Simulation summary

compound & space group & case & functional & remark & result \\
\hline
free-standing 2H-MoSe₂ monolayer with Ta at the Mo site & - & - & DFT-HSE06 & such sites, shapes and spins missed their lab check & Ta–Se bond length to the nearest neighbor (q = -1) 2.56 Å; Bader (QTAIM) charge of the Ta atom, q = -1 1.66 e \\
monoclinic As2Se3 & P21/c & Ta on As's site, on the 4e site with 3 Se neighbours at a mean 2.42 Å & r2SCAN+rVV10 & this charge state isn't settled & nearest-neighbor Ta-Se distance (charge state -2) 2.51 Å; Ta off-site displacement, q = -2 0.87 Å \\